La_Zn in magnesium zinc selenide MgZn3Se4 (P-43m) (chemically ordered alloy, growth conditions giving the lowest formation energy, Δμ(La) = -3.31 eV, Δμ(Zn) = -0.01 eV with respect to elemental La and Zn) was studied in r²SCAN with HSE06 band edges (remark: not converged with the cell's size; not checked against measurements), where its defect formation energy at the valence band maximum (q = +1) equals 0.04 eV, its defect formation energy at the valence band maximum (q = -1) equals 5.87 eV and its E_form (E_F at midgap) equals 1.36 eV. Within r²SCAN with HSE06 band edges, Ni on Si's site in ZrSiO4 (I41/amd) (in the growth that favours it most, with chemical potentials relative to the elements of -1.31 eV for Ni and -7.11 eV for Si) (remark: an unsure finite-size correction; not checked against measurements) is found to have a defect formation energy at the valence band maximum (q = -4) of 21.33 eV. Mn_In in indium nitride InN (μ_Mn = -1.12 eV and μ_In = 0 eV, referenced to the elements) was studied in r²SCAN with HSE06 band edges (remark: an unsure finite-size correction; a lower state may be missing; not checked against measurements), where its defect formation energy at the valence band maximum (q = +4) equals 0.16 eV. Te on P's site in GaAl3P4 (P-43m) (an ordered alloy, in the growth that favours it most, with chemical potentials relative to the elements of -0.24 eV for Te and -0.4 eV for P) was studied in r²SCAN with HSE06 band edges + a hydrogenic model with r²SCAN's band mass (remark: not checked against measurements), where its defect formation energy at the valence band maximum (q = 0) equals 1.54 eV. Ir_Al in indium aluminum phosphide InAl3P4 (P-43m) (chemically ordered alloy, growth conditions giving the lowest formation energy, Δμ(Ir) = -1.21 eV, Δμ(Al) = -0.86 eV with respect to elemental Ir and Al) was studied in r²SCAN with HSE06 band edges (remark: an unsure finite-size correction; not checked against measurements), where its defect formation energy at the valence band maximum (q = -3) equals 9.80 eV. Pb_Bi in rhombohedral Bi2Te3 (best-case growth conditions for incorporation, μ_Pb = -0.97 eV and μ_Bi = -0.67 eV with the elemental standard states as zero) was studied in r²SCAN+rVV10 with HSE06 band edges (remark: not checked against measurements), where its defect formation energy at the valence band maximum (q = -1) equals 0.53 eV and its E_form (E_F at midgap) equals 0.11 eV. Sc_Zr in hafnium zirconium oxide HfZrO4 (Cmmm) (best-case growth conditions for incorporation, μ_Sc = -8.01 eV and μ_Zr = -9.04 eV with the elemental standard states as zero) was studied in r²SCAN with HSE06 band edges + a polaron self-interaction correction (remark: the host itself is unstable; the chemical potentials are unsure; not checked against measurements), where its defect formation energy at the valence band maximum (q = 0) equals 1.67 eV. Mn_B in Al7BN8 (Cm) (chemically ordered alloy, growth conditions giving the lowest formation energy, Δμ(Mn) = -0.43 eV, Δμ(B) = -1.72 eV with respect to elemental Mn and B) was studied in r²SCAN with HSE06 band edges (remark: the host itself is unstable; the chemical potentials are unsure; not checked against measurements), where its defect formation energy at the valence band maximum (q = +2) equals -3.44 eV, its defect formation energy at the valence band maximum (q = +1) equals -2.57 eV, its defect formation energy at the valence band maximum (q = 0) equals -1.18 eV, its defect formation energy at the valence band maximum (q = -1) equals 1.12 eV, its defect formation energy at the valence band maximum (q = -2) equals 6.52 eV and its defect formation energy at the valence band maximum (q = -3) equals 11.86 eV. Within r²SCAN with HSE06 band edges, Mn_Zn in zinc-blende ZnS (best-case growth conditions for incorporation, μ_Mn = -2.27 eV and μ_Zn = -1.85 eV with the elemental standard states as zero) (remark: the defect may not keep this charge in a larger cell; not checked against measurements) is found to have a defect formation energy at the valence band maximum (q = +2) of 0.23 eV and a defect formation energy at the valence band maximum (q = +1) of 0.20 eV. Within r²SCAN with HSE06 band edges + a polaron self-interaction correction, Sn_Se in magnesium zinc selenide MgZn7Se8 (F-43m) (site 16e of an ordered alloy, 4 Zn neighbours, ⟨d⟩ = 2.47 Å, most favourable growth regime, elemental-referenced chemical potentials of 0 eV (Sn) and -1.7 eV (Se)) (remark: not checked against measurements) is found to have a defect formation energy at the valence band maximum (q = -1) of 4.04 eV. Sb_Zn in magnesium zinc oxide MgZnO2 (Pmc21) (chemically ordered alloy, growth conditions giving the lowest formation energy, Δμ(Sb) = 0 eV, Δμ(Zn) = -0.81 eV with respect to elemental Sb and Zn) was studied in r²SCAN with HSE06 band edges (remark: the host itself is unstable; the chemical potentials are unsure; not checked against measurements), where its defect formation energy at the valence band maximum (q = +1) equals -0.74 eV and its E_form (E_F at midgap) equals 1.20 eV. Mo_i in stibnite Sb2S3 (under the most favourable growth conditions for the dopant, Δμ_Mo = -1.92 eV relative to the elemental phase) was studied in r²SCAN+rVV10 with HSE06 band edges (remark: a lower state may be missing; not checked against measurements), where its defect formation energy at the valence band maximum (q = +5) equals -1.32 eV, its defect formation energy at the valence band maximum (q = +4) equals -0.79 eV, its defect formation energy at the valence band maximum (q = +3) equals -0.24 eV, its defect formation energy at the valence band maximum (q = +2) equals 1.16 eV, its defect formation energy at the valence band maximum (q = +1) equals 2.69 eV and its defect formation energy at the valence band maximum (q = -1) equals 4.77 eV. Ni_Si in zircon-type HfSiO4 (best-case growth conditions for incorporation, μ_Ni = -1.31 eV and μ_Si = -7.1 eV with the elemental standard states as zero) was studied in r²SCAN with HSE06 band edges (remark: not checked against measurements), where its defect formation energy at the valence band maximum (q = +1) equals 1.89 eV, its defect formation energy at the valence band maximum (q = 0) equals 2.94 eV, its defect formation energy at the valence band maximum (q = -1) equals 4.78 eV, its defect formation energy at the valence band maximum (q = -2) equals 8.62 eV and its E_form (E_F at midgap) equals 1.15 eV. Y on Si's site in beta-Si3N4 (P63/m) (in the growth that favours it most, with chemical potentials relative to the elements of -3.21 eV for Y and -1.6 eV for Si) was studied in r²SCAN with HSE06 band edges (remark: not converged with the cell's size; an unsure finite-size correction; not checked against measurements), where its defect formation energy at the valence band maximum (q = -3) equals 17.62 eV. Pd on In's site in InAl3As4 (P-43m) (an ordered alloy, in the growth that favours it most, with chemical potentials relative to the elements of -0.75 eV for Pd and -0.64 eV for In) was studied in r²SCAN with HSE06 band edges (remark: not checked against measurements), where its defect formation energy at the valence band maximum (q = +2) equals 1.79 eV, its defect formation energy at the valence band maximum (q = +1) equals 1.84 eV, its defect formation energy at the valence band maximum (q = 0) equals 2.25 eV, its defect formation energy at the valence band maximum (q = -1) equals 3.20 eV, its defect formation energy at the valence band maximum (q = -2) equals 4.86 eV and its E_form (E_F at midgap) equals 2.12 eV. Rh_Ga in corundum-type Ga2O3 (best-case growth conditions for incorporation, μ_Rh = 0 eV and μ_Ga = -2.83 eV with the elemental standard states as zero) was studied in r²SCAN with HSE06 band edges (remark: not checked against measurements), where its defect formation energy at the valence band maximum (q = +3) equals -3.30 eV, its defect formation energy at the valence band maximum (q = +2) equals -2.65 eV, its defect formation energy at the valence band maximum (q = +1) equals -1.55 eV, its defect formation energy at the valence band maximum (q = 0) equals 0.37 eV, its defect formation energy at the valence band maximum (q = -1) equals 5.40 eV and its E_form (E_F at midgap) equals 0.37 eV.